Computed values

Crystal & Symmetry & System & Method & Remark & Result & expt. \\
\hline
CsCl-type LiHg & Pm-3m & - & RPBE & - & lattice constant a 3.412 Å & a = 3.3 Å (cP2) \\
monoclinic hafnium dioxide & - & O-site vacancy adjacent to a substitutional Ti impurity at the Hf site (V_O–Ti_Hf), charge state +1, total spin 1/2, O site with CN = 3 (avg. O–Hf 2.08 Å), point group ≈ C1 & r2SCAN on HSE06 geometries & - & net spin on all the Hf atoms 0.06 electrons; net spin on all the O atoms 0.12 electrons; net spin on all the Ti atoms 0.82 electrons & - \\
interstitial Sr in amorphous InGaZnO4 & - & Fermi level in the centre of the gap & r²SCAN & not checked against measurements; a learned potential made the glass & most stable charge state 2 e & - \\
gas-phase dissociation AcOEt⁺ → CH3C(O)OCH2⁺ + CH3 & - & parent molecule: ethyl acetate & ωB97M-V//ωB97X-D3(BJ) & not checked against measurements & dissociation energy at 0 K 1.05 eV & - \\
a-In–Ga–Zn–O with cation ratio In:Ga:Zn = 1:1:4 & - & O atom (bonded to 2 In, 1 Ga and 1 Zn at 1.83 to 2.55 Å), no defects, quench #3 & LAK on r2SCAN geometries & such values missed their lab check; a learned potential made the glass & quadrupole coupling C_Q of ¹⁷O 2.97 MHz & - \\
Cl adatom on the Al-terminated (110) surface of Al3Ti & - & - & detailed balance with unit sticking on r2SCAN+rVV10//rev-vdW-DF2 & the same calculation in rev-vdW-DF2 missed its lab check on binding energies & log10 of the desorption rate constant in s⁻¹ (200 °C) -25.3; log10 of the desorption rate constant in s⁻¹ (300 °C) -18.5; log10 of the desorption rate constant in s⁻¹ (400 °C) -13.7 & - \\
gaseous IrF⁻ & - & quartet, anion of: iridium monofluoride & PBE0-D3(BJ)//ωB97X-D3(BJ) & - & electronic energy of the doublet relative to the quartet 0.30 eV & - \\
solid Cu(hfac)2 & - & molecular crystal, space group P-1, Z = 1 in the primitive cell & rev-vdW-DF2 & this method missed its lab check on differences between like compounds; this functional's sublimation energies depend on the pseudopotentials & static sublimation energy (no vibrations) 112.7 kJ/mol; sublimation enthalpy at 298 K 107.0 kJ/mol; energy to separate the crystal into unrelaxed molecules 116.8 kJ/mol; energy change of a free molecule on relaxing from its shape in the crystal -4.1 kJ/mol & - \\
TiO2 in the anatase structure with Ti-site substitution of 2 Ge per 8 f.u. & - & single quasirandom supercell with C2/m symmetry at zero stress, a ≤ b along the ideal anatase axes & PBEsol on r2SCAN+rVV10 geometries & not checked against measurements & mean Born effective charge of Ti along a 6.02 e; mean Born effective charge of Ti along b 6.08 e; mean Born effective charge of Ti along c 5.45 e; mean Born effective charge of Ge along a 4.94 e; mean Born effective charge of Ge along b 4.97 e; mean Born effective charge of Ge along c 4.65 e & - \\
interstitial Cu in amorphous GeO2 & - & cell average, taking the minimum-energy configuration from each cell & HSE06 on r2SCAN geometries & not checked against measurements; a learned potential made the glass & transition level above valence band (+2/+1) 1.98 eV; transition level above valence band (+1/0) 4.24 eV; transition level above valence band (0/-1) 4.33 eV & - \\
an adatom of Bi on free-standing monolayer 1T-SnS2 & - & - & HSE06 & depends on the cell's size; such values missed their lab check & transition level above valence band (0/-1) 2.57 eV; transition level below conduction band (0/-1) -0.04 eV; transition level relative to the vacuum level (0/-1) -4.88 eV & - \\
densified glassy SiO2 & - & reaction Si-O + H2O → Si-OH + H-O of one molecule with one Si-O bond, on average for 3 bonds taken as representative & rev-vdW-DF2 on r2SCAN+rVV10 geometries & barely checked against measurements; the glass is a bond-switching model; probably about 0.2 eV too low, to judge by coupled cluster on molecules; at some sites the attacked bond doesn't fully break & transition-state energy (relative to the free gas and the empty glass) 1.63 eV & - \\